Computed values

compound & case & functional & remark & result \\
\hline
self-trapped holes (a peroxide at charge +2) in amorphous In-Ga oxide (In:Ga = 1:5) & on atoms within a few Å of an O site at the top of the valence band, originally bonded to Ga at 1.84 Å, Ga at 1.89 Å, Ga at 1.95 Å & HSE06 (relaxed in HSE06) & a learned potential made the glass; not checked against measurements, and a related check on crystals missed; one site in one model & effective two-electron correlation energy (U_eff) -0.79 eV \\
TaCl5 adsorbed on AlN(0001), with NH2 on three in four of the top Al atoms and NH3 on the rest & coverage 1.00 per nm², intact & r2SCAN+rVV10 & not checked against measurements; the slab has an unscreened polarization field & E$_{slab}$+ads − E$_{slab}$ − E$_{ads}$,free -0.67 eV \\
Pca2₁ HfO$_2$ with 6.25% Si on the cation sites & uniform cation-plane-crossing switching path through Pbcm (oxygen crosses), (111) film, ε$_{biax}$ = 0%, one quasirandom Hf$_{30}$Si$_2$O$_{64}$ cell & r²SCAN & the same calculation in r2SCAN+rVV10 missed its lab check; real films switch at far lower fields & forward intrinsic coercive field (maximum-slope estimate from the switching path) 19.7 MV/cm; backward-switching intrinsic E$_c$, from the steepest gradient of the energy–polarization path 20.3 MV/cm \\
gas-phase reaction Zr(vinyl)(OMe)3 → ZrH(OMe)3 + C2H2 & - & transition-state theory on ωB97M(2)//PBE0-D3(BJ) & not checked against measurements & log10[k∞(200 °C)/s⁻¹] -8.2; log10[k∞(300 °C)/s⁻¹] -4.4; log10[k∞(400 °C)/s⁻¹] -1.7 \\